First-principles data

According to DFT-r2SCAN, the (111) surface of Ni3Si4Zr2 (Cmce, #64) (spin polarisation off) has a specific surface energy of 1.98 J m⁻².

According to DFT-r2SCAN, the (21-32) surface of Ge4Zr5 (P63/mcm, #193) has a specific surface energy of 1.83 J m⁻².

At the DFT-r2SCAN level, the (001) surface of Ca20Ge9O44Si3 (P1, #1) shows a specific surface energy of 0.86 J m⁻².

According to DFT-r2SCAN, the (210) surface of CuAu-ordered Ga0.5Al0.5As has a specific surface energy of 0.99 J m⁻².

According to DFT-PBEsol, the (21-30) surface of hexagonal ZrO (P-62m) has a specific surface energy of 2.02 J m⁻².

According to DFT-PBEsol, the (0001) surface of Bi3Te4 (R-3m, #166) has a specific surface energy of 0.11 J m⁻².

According to DFT-PBEsol, the (010) surface of Sr2NiGe3 (Fmmm) (no spin) has a specific surface energy of 1.06 J m⁻².

According to r²SCAN+rVV10, the (101) surface of Ag2AlGaTe4 (I-4, #82) has a specific surface energy of 0.43 J m⁻².

At the DFT-r2SCAN level, the (112) surface of Ba24MnO40Sn7 (I-4, #82) shows a specific surface energy of 0.63 J m⁻².

At the DFT-r2SCAN level, the (12-1) surface of GeMg7S24Zn16 (Pm, #6) shows a specific surface energy of 0.49 J m⁻².

According to r²SCAN+rVV10, the (331) surface of GeLi2Zn (F-43m, #216) (remark: may be polar) has a specific surface energy of 0.87 J m⁻².

At the r²SCAN+rVV10 level, the (100) surface of K2TeBr2Cl4 (I4/m) shows a specific surface energy of 0.18 J m⁻².

According to r²SCAN+rVV10, the (100) surface of ordered CaSe0.5S0.5 (P-4m2, #115) has a specific surface energy of 0.62 J m⁻².

According to DFT-r2SCAN, the (210) surface of CoNbSi (Pnma, #62) (spin polarisation off) has a specific surface energy of 2.68 J m⁻².

According to DFT-r2SCAN, the (100) surface of Si3Yb (I4/mmm, #139) has a specific surface energy of 0.91 J m⁻².

At the DFT-r2SCAN level, the (111) surface of Mo17N36Ru (Cm, #8) (remark: may be polar) shows a specific surface energy of 2.11 J m⁻².

According to DFT-r2SCAN, the (100) surface of As6Ca5Sn2 (Pbam, #55) has a specific surface energy of 0.52 J m⁻².

According to DFT-r2SCAN, the (111) surface of Ti3Mo3B4 (Amm2) has a specific surface energy of 3.36 J m⁻².

At the DFT-r2SCAN level, the (2-10) surface of AsBi17In6O36 (P1, #1) (remark: perhaps lowered by a distortion) shows a specific surface energy of 0.39 J m⁻².

According to DFT-r2SCAN, the (001) surface of Pd2ScSn2 (Pmmn, #59) has a specific surface energy of 1.07 J m⁻².

According to DFT-r2SCAN, the (001) surface of Al3Co6Fe (P21/m, #11) has a specific surface energy of 2.58 J m⁻².

At the DFT-r2SCAN level, the (100) surface of AuPd4 (I4/m, #87) shows a specific surface energy of 1.69 J m⁻².

According to DFT-r2SCAN, the (211) surface of antiperovskite Eu3OPb has a specific surface energy of 0.85 J m⁻².

According to DFT-r2SCAN, the (011) surface of barium magnesium pyrophosphate (P21/c, #14) has a specific surface energy of 0.78 J m⁻².

At the DFT (LDA) level, the (111) surface of Ge7Pb (P-43m, #215) shows a specific surface energy of 0.95 J m⁻².

At the DFT-r2SCAN level, the (110) surface of alpha-sodium metavanadate shows a specific surface energy of 0.35 J m⁻².

At the r²SCAN+rVV10 level, the (211) surface of Mg3Hg12WS16 (I-43m) shows a specific surface energy of 0.26 J m⁻².

According to DFT-r2SCAN, the (103) surface of Mn3RhSc2Si4 (P-4m2, #115) has a specific surface energy of 1.59 J m⁻².

At the DFT-r2SCAN level, the (001) surface of BaCl2F2Pb (P4mm, #99) shows a specific surface energy of 0.21 J m⁻².

At the DFT-r2SCAN level, the (100) surface of antiperovskite Mn3SnN (Pm-3m) shows a specific surface energy of 0.92 J m⁻².

At the DFT-r2SCAN level, the (331) surface of Cu4HfMg (F-43m, #216) shows a specific surface energy of 1.84 J m⁻².

According to DFT-r2SCAN, the (411) surface of GaSb2Ti5 (I4/mcm, #140) has a specific surface energy of 1.71 J m⁻².